Calculated properties

1. elementary step Al(CH3)2ClF* → Al(CH3)ClF* + CH3* on RuAl(110) with mixed Al/Ru termination: harmonic transition-state theory on RPBE//rev-vdW-DF2 (remark: an adsorbate has partly split; the barrier may be too low, as DFT didn't follow the whole path) log10 of the forward rate constant in s⁻¹ (200 °C) 11.6, log10 of the forward rate constant in s⁻¹ (300 °C) 11.9, log10 of the forward rate constant in s⁻¹ (400 °C) 12.1
2. 2H-WSe2 (P63/mmc) substitutionally doped with silicon to 6.7×10²⁰ cm⁻³ (2.08% of the selenium sites), bulk layered crystal, periodic array of neutral dopants, at the undoped r2SCAN+rVV10 lattice, no spin-orbit coupling: HSE06 on r²SCAN+rVV10 geometries (remark: not checked against measurements) theoretical mean energy of the Si p level in the gap (above the valence band edge) 1.09 eV, theoretical bottom of the Si p level in the gap (above the valence band edge) 1.07 eV, theoretical top of the Si p level in the gap (above the valence band edge) 1.16 eV, filling of the Si p level in the gap 0.0 %, share on Si of the Si p level in the gap 27 %
3. the reaction CCHCH2CHCCH2CH2CO* → CCHCH2CHCCHCH2CO* + H* on Pt(111): harmonic transition-state theory on r²SCAN+rVV10//rev-vdW-DF2 (remark: the same calculation in rev-vdW-DF2 missed its lab check on barriers) log10 of the forward rate constant in s⁻¹ (200 °C) 4.4, log10 of the forward rate constant in s⁻¹ (300 °C) 6.0, log10 of the forward rate constant in s⁻¹ (400 °C) 7.1, log10 of the backward rate constant in s⁻¹ (300 °C, per site at unit coverages) 3.4
4. HfO2 (space group Pca21), Sr on Hf's site next to Ta on Hf's site, charge -2, spin 1/2, about C1 symmetry, nucleus: Hf with 7 O at 2.03 to 2.25 Å, 3.37 Å from the atom with the most spin: DD-PBE0 on HSE06 geometries (remark: the electron may be partly the host's own) net spin on the atom (in its Voronoi cell) 0.007 electrons
5. Sb2Te3 (antimony(III) telluride), Te primary knock-on atom (PKA), tetradymite structure, bonded to 6 Sb, 140-atom cell at 0 K, at r2SCAN+rVV10's lattice, kicked along [0.61 -1 0.39 -0.08], 37° from pointing at a bonded neighbour, on a line that passes 1.6 Å from the Te atom 4.0 Å ahead, one trajectory after a recoil of 20.6 eV: DFT (r2SCAN) (remark: not checked against measurements) energy stored in the relaxed damage 1.87 eV
6. W substituting for Al at the Σ5 (310)[001] symmetric tilt grain boundary in L12 Al3Sc, 0.95 solute atoms per nm²: DFT (PBEsol) (remark: not checked against measurements) segregation energy from the same sort of site in bulk Al3Sc (negative if bound) (most stable site) -1.41 eV
7. TiN (titanium mononitride) (space group #225), periodically ordered alloy containing 1 Si_Ti per 8 Ti lattice sites, neutral Ti7SiN8 cell of symmetry Fm-3m, in tension along [100], other stresses relaxed: DFT (r2SCAN) (remark: not checked against measurements; earlier instabilities weren't tested; the pure host has one before its peak; too small to tell from the k-mesh's error) change in the ideal tensile strength from the pure host's -1.4 %
8. orthorhombic ZrSi2 (zirconium disilicide) (space group #63), freestanding 0.42-nm-diameter nanowire oriented along the [100] direction, 3 atoms per repeat, as ZrSi2: PBEsol on rescaled r²SCAN geometries (remark: this method missed its lab check on elements' work functions) work function 3.95 eV
9. AlMe2(OiPr) adsorbed on bare hexagonal La2O3(0001), coverage 0.83 per nm², intact: RPBE-D3//r²SCAN+rVV10 (remark: not checked against measurements; counts from the monomer, though the vapour can be largely dimers) adsorption energy (negative if bound) -2.53 eV
10. a-InGaZnO (In:Ga:Zn = 2:3:1), Ga atom (bonded to 4 O; to 5 O without the defect; 3.70 Å from the defect) at interstitial H (charge -1; as a hydroxyl; nearest metals Ga at 2.3 Å, Zn at 2.5 Å, Zn at 2.8 Å, Ga at 2.9 Å and In at 2.9 Å): DFT (r2SCAN) (remark: not checked against measurements; a learned potential made the glass; it may ionize in a larger cell; metals trap two of the electrons, and in HSE06 such forms are almost never as stable as charge +1; without the cell's charged background, about 0.2 eV higher per unit of positive charge; with the core hole its sign may differ) initial-state Ga 1s binding-energy shift (relative to its element's mean in the defect-free film) -0.36 eV, initial-state Ga 1s binding-energy shift (relative to the same atom without the defect) -0.21 eV
11. Si2Cl6 on Si-terminated TaSi2(10-12) with 15.7 F atoms per nm² preadsorbed, 1.53 nm² cell: rev-vdW-DF2 (remark: the surface itself rearranges; the layer rearranges into a lower form than its reference; the layer has a lower arrangement that the search missed; the search may have missed a lower arrangement of the layer; may include a further rebuilding of the surface) longest Cl-Si bond length within the adsorbate 2.06 Å, Si-Si bond length within the adsorbate 2.35 Å
12. amorphous oxide of Ga and Zn in the atomic ratio 1:1, O atom (bonded to 1 Ga and 3 Zn; 3.61 Å from the defect) at an O vacancy (charge 0; the missing O was bonded to 1 Ga and 2 Zn; nearest metals Zn at 1.4 Å, Ga at 1.7 Å, Zn at 1.9 Å, Ga at 3.1 Å and Ga at 3.4 Å): LAK on r²SCAN geometries (remark: such values missed their lab check; a learned potential made the glass) quadrupole coupling C_Q of ¹⁷O -3.17 MHz
13. hexagonal HfB2 (hafnium diboride) (space group #191), Li diffusion via vacancies, on Hf's site, paired with a vacancy of Hf, rich limits set by the pure elements or spontaneous vacancies, ignoring other compounds: PBEsol on r²SCAN geometries (remark: the same calculation in r2SCAN missed its lab check; may not be converged with the cell's size; diffusion in real samples may be far faster) activation energy of diffusion with equilibrium vacancies (Hf-rich) 10.69 eV, activation energy of diffusion with equilibrium vacancies (B-rich) 7.45 eV
14. oxygen ingress at the (110) face of tungsten, the most weakly bound atom of an adsorbed layer of 10.5 O atoms/nm² (6 per cell), with the others left on the surface, from its most stable site on the surface to that up to 2.15 Å deep: r²SCAN+rVV10 + harmonic transition-state theory on rescaled rev-vdW-DF2 geometries and vibrations (remark: not checked against measurements; rough, as the saddle is mainly a motion of other atoms; the saddle leads to a state with another adatom moved) log10 of the rate constant in s⁻¹ (200 °C) -29.2, log10 of the rate constant in s⁻¹ (300 °C) -21.8, log10 of the rate constant in s⁻¹ (400 °C) -16.7
15. SiH3N(CH3)2* dissociation to N(CH3)2* and SiH3* on the Si-terminated NbSi2(10-12) surface at a precoverage of 9.1 Cl nm⁻², 1.53 nm² cell: harmonic transition-state theory on rev-vdW-DF2 (remark: this method missed its lab check on clean surfaces' barriers; the surface itself rearranges; an adsorbed state may be short-lived; the layer has a lower arrangement that the search missed; the layer rearranges into a higher form than its reference, and a lower one may exist; the search may have missed a lower arrangement of the layer; may include a further rebuilding of the surface; may be too fast, as any rise to the separated fragments isn't counted) log10 of the forward rate constant in s⁻¹ (200 °C) -1.9, log10 of the forward rate constant in s⁻¹ (300 °C) 0.1, log10 of the forward rate constant in s⁻¹ (400 °C) 1.5
16. interstitial H near the interfaces of the Si(001)/SiO2/HfO2 stack, 0.5 Å into the amorphous SiO2 from interface 4, the lower (001) face of Si against SiO2, bonded to 1 O at charge +1, bonded to 1 Si at charge -1, Fermi level at the VBM of Si, against H2 molecules: hybrid DFT (HSE06) (remark: one site in one model; its depth differs with its charge; not checked against measurements) formation energy (charge +1) 0.35 eV, formation energy (charge -1) 1.33 eV
17. α-cristobalite SiO2(101) surface with 4.9 single silanol groups/nm², reaction O-Ge(OEt)3* + NH3 → O-Ge(NH2)(OEt)2* + EtOH (co-reactant's ligand exchange; following O-H* + Ge(OEt)4 → O-Ge(OEt)3* + EtOH; the grafted Ge is bonded to one O of the surface), 1.63 nm² cell: RPBE//r²SCAN+rVV10 (remark: not checked against measurements) adsorption energy before reaction (negative if bound) -0.41 eV, reaction energy (from the separated reactants to the separated products) 0.14 eV, reaction energy (from the separated reactants to the separated products, at the best site found) -0.11 eV, reaction energy (from the separated reactants to the adsorbed products, before desorption) 0.00 eV, desorption energy of the gaseous product 0.14 eV
18. 4H-silicon carbide, complex formed by B substituting for C and a Si monovacancy (BC–VSi), on the hexagonal site of Si and the quasi-cubic site of C, net spin 1 μB at charge +2 and 0 μB at charge +1, in a metastable form at charge +1: DD-r²SCAN (remark: it has rearranged away from the named sites; a lower state was found; one charge is never the lowest (negative U); the same atoms are lower as another defect; such values missed their lab check) emission width at 0 K (electron capture at charge +2) 0.40 eV, emission width at 0 K (hole capture at charge +1) 0.32 eV
19. uncovered (110) face of molybdenum, band of the antisymmetric C-H stretch of CH3 bonded to three Mo (the lower in wavenumber of 2 such; one mode per cell) at the reacting site before the step Me* + H* → CH4 (earlier: CH4 dissociates at a bond to H), 1.1 nm² cell: rev-vdW-DF2 (remark: such values missed their lab check in r2SCAN+rVV10) harmonic wavenumber 2703 cm-1
20. rock-salt tantalum monocarbide (space group #225), migration of the Nb_Ta–V_Ta pair, path: the lowest for long-range travel: RPBE (remark: a rival form or path lies close; not checked against measurements) lowest principal value of the saddle's elastic dipole less the ground state's orientation average (positive if it expands the crystal) 1.5 eV, middle principal value of the saddle's elastic dipole less the ground state's orientation average (positive if it expands the crystal) 9.8 eV, highest principal value of the saddle's elastic dipole less the ground state's orientation average (positive if it expands the crystal) 34.4 eV
21. gaseous PhNHMe, name: N-methylaniline: G0W0@ωB97X-D3(BJ)//ωB97X-D3(BJ) binding energy of occupied level 13 (counted from the highest, with levels of like energy grouped) 16.6 eV, binding energy of occupied level 14 (counted from the highest, with levels of like energy grouped) 17.5 eV, binding energy of occupied level 15 (counted from the highest, with levels of like energy grouped) 19.1 eV, binding energy of occupied level 16 (counted from the highest, with levels of like energy grouped) 19.7 eV
22. amorphous oxide of In and Zn in the atomic ratio 2:1, O atom (bonded to 2 In and 2 Zn; 3.57 Å from the defect) at interstitial H (charge +1; as a hydroxyl; nearest metals In at 2.5 Å, In at 2.6 Å, Zn at 2.7 Å, In at 2.8 Å and Zn at 2.9 Å): HSE06 on r²SCAN geometries (remark: such values missed their lab check; a learned potential made the glass) quadrupole coupling C_Q of ¹⁷O -1.53 MHz
23. initially clean Ge(100)-p(2×2) with buckled dimers after adsorption of 9.4 Cl atoms per nm², reaction 1/2 Cl2(g) → Cl(surface), 1.28 nm² cell: RPBE//r²SCAN+rVV10 (remark: r2SCAN+rVV10 missed its lab check on metals; a rebuilt layer, which a real surface needn't reach) mean reaction energy (from zero up to this coverage) -1.38 eV, mean reaction energy (from 7.8 per nm² up to this coverage) -0.78 eV
24. H-saturated Si(100)-2×1 (two H per dimer, one on each Si), band of the C-C stretch of CH3 bonded to C (mixed with the rock of CH3 bonded to C; the higher in wavenumber of 2 such; one mode per cell) at the reacting site after the step Si-H* + Ru(EtCp)(dmpd) → Si-Ru(EtCp)* + Hdmpd (dmpd = 2,4-dimethylpentadienyl), 1.2 nm² cell: DFT (PBEsol) (remark: the product may have lower forms) mean length of the stretching bonds 1.519 Å